AM05 gives the SrAg<sub>2</sub> (110) surface (Imma, #74) (10.3 Å film) (remark: doubtful: it includes the strain energy of another functional's geometry) a surface energy of 0.92 J/m^2.
PET-OMat-S (machine-learned potential) gives Mg substituting for Ti (site 1 of 3) in Ti5Al2C3 (R-3m) (1 in 20) an energy of substitution of 3.64 eV.
GGA-PBE gives tellurium incorporated on the arsenic sublattice in SC16 gallium monoarsenide (6.25% Te) a theoretical highest occupied to lowest unoccupied eigenvalue gap of 0.000 eV.
DFT-LDA predicts that the (110) surface of Nb2Cr2CN (P4mm) (6.4 Å film) (remark: doubtful) has a work function Φ of 4.35 eV.
r²SCAN predicts that PbBiSbO<sub>3</sub>S<sub>3</sub> (P1, #1) has a density of 6.321 g cm⁻³, an avg. NN distance r<sub>NN</sub> of 2.235 angstrom, an average distance d<sub>avg</sub> from Sb to the 3 nearest atoms of 2.004 angstrom and an average distance d<sub>avg</sub> from Bi to the 3 nearest atoms of 2.215 angstrom.
GFN1-xTB (tight binding) gives In<sub>5</sub>GaP<sub>6</sub> (P3m1, #156) a VRH shear modulus G of 27.08 GPa, an E<sub>Hill</sub> of 71.85 GPa, an elastic constant C<sub>11</sub> of 107.8 GPa, an elastic constant C<sub>12</sub> of 50.15 GPa, an elastic constant C<sub>13</sub> of 46.12 GPa and an elastic constant C<sub>33</sub> of 121.6 GPa.
GGA-PBEsol gives the CrAlB<sub>3</sub> (010) surface (Cm, #8) (5.9 Å film) (remark: doubtful) a D(E) averaged from about 0.2 eV below to about 0.2 eV above E<sub>F</sub> of 0.458 states/eV per atom.
r²SCAN+D3(BJ) gives a neutral nitrogen interstitial defect in Bi<sub>3</sub>Se<sub>4</sub> (R-3m, #166) (28-atom cell) a D(E) averaged from about 0.4 eV below to about 0.4 eV above E<sub>F</sub> of 0.264 states/eV per atom.
r²SCAN gives ZrTi2NbB8 (Cmmm) a V/N of 9.2 A^3/atom.
GGA-PBE predicts that the (111) surface of Co (Fm-3m) (12.2 Å film) has a magnetization M of 1.65 μB per atom.
DFT-LDA predicts that the Mn<sub>2</sub>FeNi (110) surface (P4mm, #99) (3.5 Å film) has a magnetization M of 2.59 μB per atom.
PW91 gives a (101) film of MnFe (about 8 Å thick ({111} on the underlying cubic axes), with Pt for the outermost Mn) (remark: doubtful: the cells may be in different spin or electronic states, so their differences needn't come from the stated change) a D(E) averaged from about 0.2 eV below to about 0.2 eV above E<sub>F</sub> of 1.159 states/eV per atom.
MACE-MPA-0 (machine-learned potential) gives the (001) surface of Cu2Sb (P4/nmm) (6.1 Å film) a surface energy of 0.35 J/m^2.
GGA-PBE gives a (110) film of InAs (about 13 Å thick, with N for the outermost As) an avg. NN distance r<sub>NN</sub> of 2.432 angstrom, a vertical height h between the lowest and highest atoms of 9.627 angstrom and a nearest-neighbor distance between a substituted site and the rest of the film of 2.141 angstrom.
GGA-PBEsol gives substitutional lithium in bcc elemental iron (Im-3m, #229) (12.5% Li) a total spin magnetic moment of the cell of 15.44 μB and a largest atomic spin magnetic moment of 2.377 μB.
r²SCAN gives Li substituting for C (site 1 of 2) in graphite (C) (P63/mmc) (2.08% Li) (remark: doubtful: the k-mesh, or the interpolation on it, may be too coarse) a theoretical widest DOS gap near the Fermi level E<sub>F</sub> of 0.280 eV and a theoretical highest occupied to lowest unoccupied eigenvalue gap of 0.280 eV. As measured, undoped C (graphite, P63/mmc) has a band gap of 0.0 eV (0 K).